Computed values

According to r2SCAN, Ti3NiSi3 (C2/m) has an average volume of titanium atoms by Bader partitioning of 10.6 Å³, an average volume of nickel atoms by Bader partitioning of 14.1 Å³ and an average volume of silicon atoms by Bader partitioning of 17.7 Å³. At the r2SCAN level, Ca3PtAu2 (Cmmm) shows an average volume of calcium atoms by Bader partitioning of 13.3 Å³, an average volume of platinum atoms by Bader partitioning of 31.9 Å³ and an average volume of gold atoms by Bader partitioning of 31.7 Å³. At the r2SCAN level, Cu₂InGa₂ (P6₃/mmc, no. 194) shows an average volume of copper atoms by Bader partitioning of 15.3 Å³, an average volume of indium atoms by Bader partitioning of 19.5 Å³ and an average volume of gallium atoms by Bader partitioning of 17.4 Å³. According to r2SCAN, Pd8GeBi2 (Immm) has an average volume of palladium atoms by Bader partitioning of 17.2 Å³, an average volume of germanium atoms by Bader partitioning of 12.5 Å³ and an average volume of bismuth atoms by Bader partitioning of 19.5 Å³.